Simulation summary

r2SCAN+SOC gives the (010) surface of Ba5SnS6 (C2/m) (13.3 Å film) an ionization potential (IP) of 3.14 eV.
r2SCAN+D3(BJ)-ATM gives the (010) surface of CdZn4S3Te2 (Imm2) (8.1 Å film) an ionization potential (IP) of 5.06 eV.